a-SiO2 with a surface fluorine concentration of 4.1 at./nm², etch step (*O)3SiF + HF(g) + HF(g) → (*O)2SiF2 + *OH + HF(g) (HF breaking the Si-O back bond, with a second HF as the proton's relay), site: Si, initial bonds: F 1.56 Å, O 1.61 Å, O 1.62 Å, O 1.64 Å, bond broken: 1.64 Å, cell area: 1.45 nm² by transition-state theory on HSE06-D3(BJ)//r²SCAN+rVV10 with a ωB97M-V cluster correction (remark: r2SCAN+rVV10 missed its lab check on barriers; one patch of a glass that a learned potential made; one site of one small amorphous model; the surface is metastable, as it has a lower form) -> log10 of the elementary-step rate constant in s⁻¹ from the adsorbed state at T = 25 °C -3.6, log10 of the elementary-step rate constant in s⁻¹ from the adsorbed state at T = 250 °C 3.0, log10 of the elementary-step rate constant in s⁻¹ from the adsorbed state at T = 600 °C 6.5